We ran DFT-PBE on TiTa2C3 (space group P-3m1, trigonal) and found that its mass density is 11.31 g cm⁻³, its mean nearest-neighbour distance is 2.212 Å, its cell parameter a is 3.141 Å, its c is 7.660 Å and its average Ti-site bond length (6 nearest neighbors) is 2.202 Å.

We ran DFT (LDA) on MoTaTi2Se8 (space group Pmm2, orthorhombic) (+2.4% biaxial strain in the (010) plane) and found that its volume per atom is 21.0 Å^3/atom.

We ran rVV10 on Mo2VNbS8 (space group P-6m2, hexagonal) and found that its net magnetic moment μ is 0.08 μB per atom.

When a nanosheet of BiAgCl4 (+4% uniaxial strain along a shortest lattice vector) is calculated with DFT-PBE, the VBM depth below vacuum is 6.64 eV.

We ran PET-MAD-S 1.6 (machine-learned potential) on Na2Au2TeSe (space group P4mm) (at 1.5 GPa) (remark: without LO-TO splitting) and found that its maximum zone-center phonon frequency (no LO-TO splitting) is 178 cm-1.

We ran DFT (r2SCAN) on hcp Ni (space group P63/mmc) (remark: doubtful) and found that its D(E_F) is 1.582 states/eV per atom.

When Nb2TaCN2 (space group Cm, monoclinic) is calculated with AM05, the volume per atom is 10.8 Å^3/atom.

When WMoTe4 (space group Pmma) (+0.5% uniaxial strain along [001]) is calculated with rVV10, the first-shell Mo bond distance (max.) is 2.772 Å and the mean strain normal to the load axis is -0.113 %.

We ran hybrid DFT (HSE06) on MnS2 (space group Pa-3, cubic) and found that its largest atomic spin magnetic moment is 1.131 Bohr magnetons. In experiments on MnS2 (pyrite, Pa-3), the ordered moment is 5 μB (for Mn).

We ran PBE+D3 on AgBa2Sb (space group Fm-3m, cubic) (remark: doubtful; without LO-TO splitting) and found that its maximum zone-center phonon frequency (no LO-TO splitting) is 109 cm-1.

We ran DFT-PBE on ordered SnS1.5Se0.5 (space group Ima2, orthorhombic) (-1% biaxial strain in the (001) plane) and found that its cell parameter a is 7.530 Å, its b is 10.53 Å, its c is 7.517 Å, its mass density is 4.596 g cm⁻³, its mean nearest-neighbour distance is 2.615 Å and its shortest Sn nearest-neighbour distance is 2.595 Å.

We ran vdW-DF-cx on AlMnLa2O6 (space group P4/mmm, tetragonal) (at 12 GPa) (remark: doubtful) and found that its net magnetic moment μ is 0.33 μB per atom.

When AlScMgO4 (space group R3m, rhombohedral) (at 8 GPa) is calculated with PET-OMAD-S (machine-learned potential), the volume per atom is 10.3 Å^3/atom.

When CuLiS2 (space group Pnnm, orthorhombic) is calculated with DFT-PBE, the calculated minimum direct band gap is 0.920 eV.

We ran DFT (r2SCAN) on NbZrHfN3 (space group P3m1, trigonal) (+2.4% biaxial strain in the (0001) plane) and found that its volume per atom is 11.7 Å^3/atom.

We ran PBE0@PBE on a nanosheet of ordered Ga0.5Al0.5Te (+0.8% biaxial strain in its plane) and found that its calculated minimum direct band gap is 3.594 eV.